| formula | space group | system | theory | remark | result |
|---|---|---|---|---|---|
| luzonite Ga3AlAs4 | P-43m | Co on Al's site, an ordered alloy | DFT-HSE06 | a further charge may be stable; this method missed its lab check | highest stable charge 0.00 e; lowest stable charge -1 e |
| reaction RuO(PhEt)* → RuO* + PhEt* on Ru(10-11) | - | PhEt: ethylbenzene | harmonic transition-state theory on optB88-vdW//rev-vdW-DF2 | the same calculation in rev-vdW-DF2 missed its lab check on barriers; an adsorbate's ring lies on the surface, and has nearly left its metal | log10 of the forward rate constant in s⁻¹ (200 °C) 11.1; log10 of the forward rate constant in s⁻¹ (300 °C) 11.4; log10 of the forward rate constant in s⁻¹ (400 °C) 11.6 |
| O interstitial near the interfaces of Hf0.5Zr0.5O2 on SiO2 on Si(001) | - | 1.5 Å into the amorphous SiO2 from interface 2, the first interface of SiO2 with Hf0.5Zr0.5O2, bonded to 1 O + 1 Si at charge 0, bonded to 2 Si at charge -2 | DFT-HSE06 | one site in one model | net spin moment (charge state -2) 0.00 μB; length of the O atom's shortest bond, to Si (charge state -2) 1.584 Å; intrinsic atomic orbital (IAO) charge of the O atom (charge state -2) -0.93 e |
| α-Al2O3 | R-3c, #167 | niobium substituting for aluminum (NbAl), net spin 1 μB at charge +1 and 2 μB at charge 0 | HSE06 + one-dimensional multiphonon theory | other routes probably dominate; such values missed their lab check badly, and real capture can be far faster | direct multiphonon capture cross-section at 300 K (electron capture at charge +1) 4.8e-22 cm²; direct multiphonon capture cross-section at 150 K (electron capture at charge +1) 5.1e-22 cm²; direct multiphonon capture cross-section at 450 K (electron capture at charge +1) 1.1e-21 cm²; direct multiphonon capture coefficient at 300 K (electron capture at charge +1) 9.1e-15 cm³/s; activation energy of the capture cross-section near 300 K (electron capture at charge +1) 0.03 eV |